{"compound": "amorphous InGaZnO4", "system": "O atom (bonded to 2 In, 1 Ga and 1 Zn; 3.29 Å from the defect) at an O vacancy (charge 0; the missing O was bonded to 3 In and 1 Ga; nearest metals Ga at 1.4 Å, In at 1.9 Å, In at 2.2 Å, In at 2.6 Å and Ga at 3.4 Å)", "method": "r2SCAN meta-GGA", "remark": "not checked against measurements; a learned potential made the glass; with the core hole its sign may differ", "initial-state ΔBE(O 1s) vs. the O mean in the defect-free film [eV]": 0.64, "initial-state ΔBE(O 1s) vs. the same atom without the defect [eV]": -0.04}